Calculated properties

formula, space group, case, functional, remark, result, experiment
PdMg2La, Cmcm, -, r2SCAN, -, heat of formation -0.54 eV/atom, -
Ag3IrTa2S6, R-3m, -, r²SCAN+rVV10, -, density 7.82 g/cc; E_compound − E_competing phases 68 meV atom⁻¹; atomisation energy per atom 5.05 eV/atom, -
Al2ZnSiP4, Pmc21, start: r²SCAN, G0W0 from r²SCAN, -, minimum direct gap from r²SCAN-based G₀W₀ 2.68 eV; difference between the direct and fundamental band gaps (G0W0 from r2SCAN) 0.09 eV, -
MnPSe3 (manganese phosphorus triselenide), R-3, -, r²SCAN+rVV10, -, splitting between the top two valence bands at the VBM 0.44 eV; smallest splitting between the lowest and next conduction bands near the conduction band minimum 0.36 eV; smallest energy separation to the next band among states near the valence band maximum 0.00 eV, -
Se6Br2, C2, -, r²SCAN+rVV10, -, atomic volume 28.5 Å^3/atom, -
ordered Hf1.5Ti0.5CCl2, P3m1, -, r²SCAN+rVV10, -, solar absorptance of a flat surface 51 %; quasi-static Q_LSPR (−ε1/ε2) at 633 nm 0.00; spectral reflectance at 633 nm 51 %; reflectance difference between polarizations at 633 nm 34 points, -
BaSbTe3F, P4/nmm, -, "r²SCAN+rVV10, for the best-conducting or the mean polarisation", -, energy of the first plasmon for the polarisation of highest conductivity or averaged over polarisations 4.90 eV, -
La2Ni2Zn, Immm, -, r2SCAN, -, net spin moment 0.00 μB per atom, -
Li3PO4, Pnma, -, r2SCAN, -, density 2.46 g/cc; E_compound − E_competing phases -148 meV atom⁻¹; atomisation energy per atom 5.02 eV/atom, density = 2.45 g/cm³ (orthorhombic (S1_2))
Ta3Si2, P4/mbm, -, r2SCAN, -, heat of formation -0.61 eV/atom, -
Ba2P2O7 (barium diphosphate), P-62m, -, r2SCAN, -, calculated VBM–CBM gap 5.17 eV, -
Bi2TlNaSe4, R-3m, -, r2SCAN, without LO-TO splitting, highest phonon wavenumber at q = 0 (without LO–TO splitting) 178 1/cm, -